First-principles data

Zn2MgCl6 (C2/m), under biaxial strain of -2.25% in the (001) plane | r²SCAN+rVV10 | calculated E_gap 5.1 eV
CuGdF6 (R-3m), keeping the LaCuF6 lattice | PBEsol | calculated E_gap 0.3 eV
Co12NbTaTi2 (P4/mmm), uniaxial [100] strain of +1.6% | PBEsol | V/N 11 A^3/atom
NiTaB (Cmcm), under an applied pressure of 8 GPa | r²SCAN+rVV10 | V/N 11 A^3/atom
SnPb7S8 (Fm-3m) | SOGGA | Voigt–Reuss–Hill shear modulus 32.51 GPa | polycrystalline Young's modulus (Hill) 82.89 GPa | C11 155.2 GPa | C12 14.50 GPa | C44 18.24 GPa | ν_VRH 0.275
PtNbSe2Te2, nanosheet | PBEsol | mean nearest-neighbour distance 2.586 Å | thickness d from the bottommost to the topmost atom 3.697 Å | lattice constant a 3.625 Å | unit-cell edge length b 6.129 Å | Nb-site bond length averaged over the 8 nearest neighbours 2.770 Å
CaIn2O4 (R-3m) | LDA | formation energy per atom -2.3 eV per atom
ZrSc4N5 (I4/m) | PBEsol | V/N 11 A^3/atom